{"formula": "alpha-aluminum(III) oxide", "case": "point defect P_i, defect charge of +3", "xc": "PBEsol (partly with r2SCAN force constants) + T-matrix", "remark": "not checked against measurements; the defect's scattering is probably a little low; a charged defect's resonance can depend on the cell's size", "lowest frequency of resonant phonon scattering, identified from phase shifts, sharp or broad [THz]": 6.0}